First-principles data

Calculations on orthorhombic Hg1 Na4 S3 [Amm2, orthorhombic] with HSEsol yield a ΔH_f of -0.92 eV atom⁻¹. Calculations on Sr5C2Te [Imm2] with r²SCAN yield a ΔH_f of -0.51 eV atom⁻¹. With r²SCAN, we obtain for monoclinic Gd2 Mo1 O5 [Cm, monoclinic] a ΔH_f of -3.17 eV atom⁻¹. With r²SCAN, we obtain for hexagonal Co1 Ge2 Pd3 [P6̄2m, hexagonal] a ΔH_f of -0.35 eV atom⁻¹. With r²SCAN, we obtain for monoclinic Ge2 W3 [C2/m, monoclinic] a ΔH_f of 0.10 eV atom⁻¹. With r²SCAN, we obtain for monoclinic Ga1 O3 Zr1 [P2₁/c, monoclinic] (NSP calculation) a ΔH_f of -2.93 eV atom⁻¹. Calculations on cubic Mo1 V1 [Fd3̄m, cubic] with r²SCAN yield a ΔH_f of -0.11 eV atom⁻¹. With r²SCAN, we obtain for AlB2O4(OH) [P21/c] a ΔH_f of -2.50 eV atom⁻¹. Calculations on cubic B3 Ba4 Li1 N6 [Im3̄m, cubic] with r²SCAN yield a ΔH_f of -1.17 eV atom⁻¹. Calculations on tetragonal Co2 Pt1 Sc1 [P4mm, tetragonal] with r²SCAN yield a ΔH_f of -0.55 eV atom⁻¹. Calculations on hexagonal B1 Ge1 O5 Sc1 [P6₃/mmc, hexagonal] with r²SCAN yield a ΔH_f of -2.44 eV atom⁻¹. With r2SCAN+rVV10, we obtain for orthorhombic Bi1 O4 Pt1 [Pna2₁, orthorhombic] a ΔH_f of -0.90 eV atom⁻¹. Calculations on monoclinic F4 Ni1 Pd1 [P2₁/c, monoclinic] with r2SCAN+U yield a ΔH_f of -1.85 eV atom⁻¹. Calculations on Ta2MoC2 [Fddd] with r²SCAN yield a ΔH_f of -0.47 eV atom⁻¹. With r²SCAN, we obtain for triclinic N8 Zr7 [P1̄, triclinic] a ΔH_f of -1.89 eV atom⁻¹. With r²SCAN, we obtain for tetragonal zinc orthosilicate (Zn₂SiO₄) [I4/mmm, tetragonal] (NSP calculation) a ΔH_f of -1.80 eV atom⁻¹. Experiment gives Zn2SiO4 (R-3) a formation enthalpy of -1644 kJ/mol.